When the (10-10) surface plane of intermetallic Sr2Mg6Sn3 [P-62m, #189] (slab thickness = 22.4 Å) is calculated with vdW-DF2, the workfunction is 3.63 eV. When the (100) surface plane of intermetallic Ti2ZnAl3 [Cmmm, #65] (slab thickness = 7.7 Å) is calculated with HSE12s, the mean density of states in a window of roughly ±0.2 eV centred on EF is 0.370 states/eV per atom. We ran r2SCAN meta-GGA on the yttrium gold aluminum silicide YAu2Al4Si [P4/nmm, #129] and found that its mean density of states in a window of roughly ±0.4 eV centred on EF is 0.202 states/eV per atom. When intermetallic Ag4Zn5 [I4/mmm, #139] is calculated with v2-sregTM, the mean density of states in a window of roughly ±0.4 eV centred on EF is 0.244 states/eV per atom. We ran r2SCAN+rVV10 on a N substitutional on O (N_O) (4-fold site) in güggenite (MgCu2O3) (1 out of 24) and found that its energy of substitution is 3.73 eV. We ran DFT-LDA on an isolated sheet of SnGeS2Se2 [Cm, #8] (1-layer) (remark: doubtful) and found that its ionisation energy is 5.90 eV. We ran DFT (PBEsol) on the (11-20) surface of Tl3AsSe3 [R3m] (14.7 Å film) and found that its E_surf is 0.26 J m⁻². We ran DFT (PBEsol) on La3NiSn [P63/mmc] and found that its average volume per atom is 27.0 Å^3/atom. We ran WC on the (100) surface of CdSn4Se5 [I4/m] (9.3 Å film) (remark: doubtful: the cells may differ in a second way, such as a distortion that only some of them made, so their differences needn't come from the stated change) and found that its calculated band-gap energy is 0.71 eV. We ran HSE06 hybrid DFT on a Zn substitutional on Cu (Zn_Cu) in thallium copper sulfide TlCuS [P4/nmm, #129] (1 out of 8) (remark: doubtful: it includes the strain energy of another functional's geometry) and found that its energy of substitution is 0.15 eV. We ran SevenNet-l3i5+D3(BJ) (machine-learned potential) on Sb3AsS6 [Pmc2_1, #26] and found that its average volume per atom is 22.8 Å^3/atom. We ran HSE06 hybrid DFT on a (110) film of SrTl (about 8 Å thick, with Ba for the outermost Sr) and found that its workfunction is 2.88 eV. We ran HSE06 hybrid DFT on the (001) surface plane of intermetallic TiNiAl2 [Cmcm, #63] (slab thickness = 15.6 Å) (remark: doubtful: it includes the strain energy of another functional's geometry) and found that its E_surf is 2.37 J m⁻². When the (110) surface plane of intermetallic MgY2Ag [P4/mmm, #123] (slab thickness = 13.0 Å) is calculated with DFT-LDA, the mean density of states in a window of roughly ±0.2 eV centred on EF is 1.217 states/eV per atom. We ran HISS+SOC on an isolated sheet of titanium tin platinum selenide TiSnPtSe6 [P312, #149] (N = 2 layers) and found that its calculated smallest direct gap is 1.492 eV. When a Zn substitutional on In (Zn_In) (site 3 of 5) in In5AlN5As [P1, #1] (1 out of 10) is calculated with HSE06 hybrid DFT (remark: doubtful: it includes the strain energy of another functional's geometry), the energy of substitution is 0.39 eV. When an isolated sheet of Bi2Sb4SeTe8 is calculated with DFT (PBEsol) (remark: doubtful), the ionisation energy is 5.03 eV. We ran DFT (PBEsol) on intermetallic Nb5Al [Cmmm, #65] (remark: without LO-TO splitting) and found that its highest-frequency Γ mode without LO–TO splitting is 319 cm^-1. We ran DFT (PBEsol) on the (100) surface plane of intermetallic Ti4CrGa3 [I4/mmm, #139] (slab thickness = 10.7 Å) and found that its workfunction is 4.48 eV. We ran rVV10 on an isolated sheet of PtTeSe4 [P-1, #2] (N = 2 layers) and found that its average nearest-neighbor distance is 2.626 Å, its vertical distance between the top and bottom atoms is 9.081 Å and its mean interlayer distance is 5.871 Å. When the (101) surface plane of Ca4La2As3O2 [I4/mmm, #139] (slab thickness = 13.3 Å) is calculated with HSE06 hybrid DFT, the calculated band-gap energy is 0.00 eV. We ran r2SCAN+SOC on La6Au3Cd2Cu10Sn9 [C2] (close pair) (remark: doubtful: it includes the strain energy of another functional's geometry) and found that its binding energy Eb of the defect pair (negative for attraction) is -0.167 eV. When Ba3SiO5 [I4/mcm, #140] is calculated with TM, the calculated largest gap near EF is 3.424 eV and the calculated highest occupied to lowest unoccupied eigenvalue gap is 3.424 eV. When Fe5CoPt4 [Pmmm] is calculated with r2SCAN+rVV10, the mean density of states in a window of roughly ±0.4 eV centred on EF is 0.668 states/eV per atom, the electron spin polarization in an energy window around EF is -64.41 % and the highest spin magnetic moment among all atomic sites is 3.322 μB. When the (100) surface plane of intermetallic Ca3Pd [Pnma, #62] (slab thickness = 7.7 Å) is calculated with DFT (PBEsol), the calculated band-gap energy is 0.00 eV. When the (101) surface of BaScAs [P4/nmm] (11.9 Å film) is calculated with r2SCAN+SOC (remark: doubtful: it includes the strain energy of another functional's geometry), the E_surf is 0.86 J m⁻². We ran PET-OMat-S (machine-learned potential) on intermetallic Ir3Ni [Pmmm, #47] and found that its lowest zone-center optical phonon frequency (negative if imaginary) is 105.1 cm^-1. When the (10-11) surface plane of intermetallic Ru2Co5 [R-3m, #166] (slab thickness = 11.0 Å) is calculated with r2SCAN meta-GGA, the E_surf is 2.38 J m⁻². When the (110) surface of LiBa2RuO6 [Fm-3m] (8.5 Å film) is calculated with r2SCAN meta-GGA, the average nearest-neighbor distance is 2.052 Å, the film thickness measured between the outermost atomic centers is 8.175 Å and the smallest interatomic separation is 1.768 Å. We ran r2SCAN+D3(BJ)-ATM on the (010) surface plane of zirconium titanium oxide Zr3TiO8 [Cmmm, #65] (slab thickness = 10.2 Å) and found that its E_surf is 1.26 J m⁻². When a P substitutional on N (P_N) in iron cobalt copper nitride Fe2CoCuN [P4/mmm, #123] (1 out of 8) is calculated with DFT (PBEsol), the mean density of states in a window of roughly ±0.4 eV centred on EF is 0.962 states/eV per atom, the electron spin polarization in an energy window around EF is -32.59 %, the net μ_spin per cell is 37.6 μB and the highest spin magnetic moment among all atomic sites is 2.048 μB. We ran SevenNet-0 (machine-learned potential) on the scandium copper nickel germanide Sc2CuNi5Ge [Cm, #8] and found that its average volume per atom is 13.7 Å^3/atom.